SevenNet-l3i5 (machine-learned potential) predicts that MgCdRh8Zn4Sn2 (space group I4/mmm) (on the lattice of MgCdRh8Zn4Ge2) has a G$_{VRH}$ of 46.58 GPa, an aggregate Young's modulus Y (VRH) of 130.6 GPa, an elastic constant C$_{11}$ of 256.5 GPa, an elastic constant C$_{12}$ of 203.2 GPa, an elastic constant C$_{13}$ of 210.0 GPa and an elastic constant C$_{33}$ of 237.2 GPa.
r2SCAN gives tetragonal Pd$_{5}$GeP (space group P4/mmm, #123) a formation energy from the elements of -0.5 eV atom⁻¹.